When Fe5RhIr2 (I4/mmm) is calculated with r²SCAN, the 400–700 nm absorption cross section per volume of a sphere in water in the small-particle limit is 11 μm²/μm³ and the 700–1350 nm absorption cross section per volume of a sphere in water in the small-particle limit is 5.5 μm²/μm³.

We ran r²SCAN on gadolinium oxyorthosilicate (C2/c, monoclinic) and found that its 11 component of the elastic stiffness tensor in Voigt notation is 188 GPa, its 12 component of the elastic stiffness tensor in Voigt notation is 49.2 GPa, its 13 component of the elastic stiffness tensor in Voigt notation is 72.2 GPa, its 22 component of the elastic stiffness tensor in Voigt notation is 149 GPa, its 23 component of the elastic stiffness tensor in Voigt notation is 12.5 GPa and its 33 component of the elastic stiffness tensor in Voigt notation is 192 GPa.

We ran r²SCAN on SrAgInF6 (P42nm) and found that its principal component of the electric field gradient at the indium site is 4.17 ×10²¹ V/m², its electric field gradient asymmetry η at the indium nucleus is 0.47, its absolute value of eQV_zz/h at the indium nucleus is 77.9 MHz and its max. NQR freq. (In) is 12.7 MHz.

We ran r²SCAN on Sr2LaGe6 (P6/mmm, hexagonal) and found that its electron occupation of the 4p subshell per germanium atom is 2.9 and its germanium 4p band centre (filled states only, Fermi level at zero) is -3.11 eV.

We ran r²SCAN+rVV10 on Rb3Ag2RhCl9 (P-3m1) and found that its Ag 4d partial density of states at the Fermi level per eV per Ag atom is 0.49, its Rh 4d partial density of states at the Fermi level per eV per Rh atom is 0.14 and its Cl 3p partial density of states at the Fermi level per eV per Cl atom is 0.18.

We ran r²SCAN+rVV10 shifted to the HSE06 gap on CsTlI4 (P21/c) and found that its calculated absorption onset energy minus bandgap is 0.16 eV, its absorption threshold for vertical transitions at α = 10 μm⁻¹ is 2.55 eV, its coefficient of direct absorption for 589 nm light is 0.42 per μm and its ideal solar cell efficiency η (thickness L = 0.5 μm, direct absorption) is 18.6 %.

When Co4Ni5 (I4/m) is calculated with r²SCAN, the average Co Bader charge is 0.10 e and the average Ni Bader charge is -0.08 e.

When Sr2Pd4PtBi3 (P-4m2, tetragonal) is calculated with r²SCAN, the calculated band gap including spin-orbit coupling is 0.00 eV.